## ScFeRhGe (F-43m), no spin
r²SCAN results
shear modulus G: 100 GPa
Young modulus: 255 GPa

## Ag2SiSe3 (Cmc21)
GGA-PBE results
D_calc: 5.23 g/cm3
signed distance to the hull of all other phases (positive above): 16 meV/atom
atomisation energy per atom: 3.17 eV/atom

## Mn4F15 (C2)
PBE+U results
average volume per atom: 14.5 Å^3/atom

## monoclinic ZrO2 (P21/c)
diffusion Monte Carlo on cohesion (with LDA's fixed nodes) results
atomisation energy per atom calculated with diffusion QMC: 7.71 eV/atom
observed: cohesive energy = 7.63 eV per atom (monoclinic, atomization enthalpy at 298 K, thermochemical cycle)